h-boron nitride, complex formed by nitrogen-site oxygen and a boron-on-nitrogen antisite, at the measured lattice, charge 0, spin 1/2, about C1 symmetry, nucleus: B with 2 N at 1.45 Å and 1 B at 1.58 Å, 1.58 Å from the atom with the most spin by r2SCAN on HSE06 geometries (remark: in a test radical the isotropic part was over 25% off the all-electron value) -> ¹¹B Fermi contact term A_iso -15.2 MHz, ¹¹B anisotropic hyperfine constant b (A∥ = a + 2b) 3.91 MHz